compound	system	functional	remark	Ta 4f7/2 BE (vs. EF, one-point calibration to experiment) [eV]	XPS chemical shift of Ta 4f7/2 from the substrate component [eV]
uncovered (110) face of tantalum	surface Ta atom (bonded to 10 Ta, and to Cl and Si of the adsorbate; 0.1 Å above the adsorbate-free surface's top heavy atom) beside the adsorbed product of the step SiH2Cl* → SiH2* + Cl* (earlier: SiH2Cl2 dissociates at its bond to Cl), adsorbate coverage of 0.81 per nm²	PBEsol ΔSCF on r2SCAN+rVV10 geometries	its lab check passed, but had no case like this; the product may have lower forms	22.03	0.47